Calculated properties

ordered Si<sub>0.5</sub>Ge<sub>0.5</sub> [P6<sub>3</sub>/mmc] by GGA-PBEsol -> density of states within about 0.2 eV of the Fermi level 0.364 states/eV per atom, shear modulus (Hill average) 27.72 GPa, Young's modulus (Hill average) 74.75 GPa, energy relative to the Imm2 structure 253.3 meV/atom
BaCaGa<sub>4</sub>O<sub>8</sub> [Imm2], (001) biaxial strain, ε = +1% by HSE06@PBE -> computed smallest direct gap 4.903 eV